Crystal, Space group, Functional, Remark, ω_max(Γ) [cm-1]
hexagonal AgTlTe, #187, r²SCAN, without LO-TO splitting, 143
trigonal CoAu₂AgIn, #156, HSE06, without LO-TO splitting, 190
Cs2LiIrCl6, Fm-3m, PBEsol, without LO-TO splitting, 326
LiAg2SbS4, I-4, PBEsol, without LO-TO splitting, 367